DFT results

| crystal | symmetry | system | theory | remark | result |
|---|---|---|---|---|---|
| Zr-N scission by HF at an oxidized Zr nitride surface (aqueous, cluster model Zr(OH)3-NHZr(OH)3) | - | 3 further explicit waters, etchant at 1 mol/L, a path on which the metal first binds the new group | ωB97M-V/SMD//B3LYP-D4 | this method missed its lab check; no saddle was found, so a constrained structure stands in for it; includes the metal's uptake of water; the metal may hold too few waters; forms with a further bridge, which can be much lower, were left out | electronic energy of the second transition state relative to the separated reactants (Zr-N breaks) -190.8 kJ/mol |
| dimerized Si(100) (2×1) with a monolayer of Cl, one on each dimer atom | - | O atom (in C2HF3O2; bonded to C, and to Si of the surface) of reacted CF3COOH (inserted into a surface Si-Si bond), coverage 0.85 per nm² | PBEsol ΔSCF on r²SCAN+rVV10 geometries | other products may be lower | core-level O 1s binding energy (from the vacuum level of the adsorbate-free surface, calibrated to one measured line) 537.61 eV |
| gas-phase reaction HfCl2(NH2)2 → HfCl(NH2)2 + Cl | - | - | a collision-limit estimate on r²SCAN-D4//PBE0-D3(BJ) | not checked against measurements | log10 of an upper bound on the high-pressure rate constant in s⁻¹ (200 °C) -40.2; log10 of an upper bound on the high-pressure rate constant in s⁻¹ (300 °C) -30.2; log10 of an upper bound on the high-pressure rate constant in s⁻¹ (400 °C) -23.3 |
| TiAl intermetallic | #123 | antiphase boundary on (100), with a shift of 1/2[011] | r2SCAN | rough | expansion normal to the fault 0.24 Å |
| clean Pt(111) surface | - | one impact of a neutral 6.8 eV Xe atom, incident at 30° from the normal, on a line that passes 1.75 Å from Pt at the top and 1.50 Å from Pt at the top, slab at 0 K, depths below the host's highest atom, negative above it | r²SCAN molecular dynamics | one trajectory, not a mean | gain in potential energy (at 113.5 fs) 2.48 eV; gain in potential energy (at 149.5 fs) 2.51 eV; gain in potential energy (at 209.5 fs) 2.39 eV; gain in potential energy (at 269.5 fs) 2.49 eV; gain in potential energy (at 299.5 fs) 2.03 eV; gain in potential energy (at 359.5 fs) 1.12 eV |
| amorphous indium gallium zinc oxide with an atomic ratio of In:Ga:Zn = 1:3:6 | - | Zn atom (bonded to 4 O; 3.71 Å from the defect) at an O vacancy (charge 0; the missing O was bonded to 4 Zn; nearest metals Zn at 1.6 Å, Zn at 1.7 Å, Zn at 1.8 Å, Zn at 1.9 Å and Zn at 2.7 Å) | r2SCAN | such values missed their lab check; a learned potential made the glass | quadrupole coupling C_Q of ⁶⁷Zn 26.0 MHz; field-gradient asymmetry η 0.32 |
| β-Si3N4 | #176 | N self-interstitial, charge +1, C1 symmetry, local vibrational mode: the highest of 2, mainly a stretch of N-N | RPBE at r²SCAN's lattice | the structure may be metastable in r2SCAN | harmonic wavenumber 1541 cm-1 |
| third transition state of HF2⁻ attack on the silicon nitride model cluster Si(NHSiH3)2(NH2)-NHSiH3 in aqueous solution (Si–N cleavage pathway) | - | 3 further explicit waters, etchant at 1 mol/L, associative path; at this point: H transfer | ωB97M-V/SMD//B3LYP-D4 | - | Si-N Wiberg bond order (bond to the leaving group) 0.44; intrinsic atomic orbital charge on the central Si 1.76 e; intrinsic atomic orbital charge on the leaving N -0.96 e |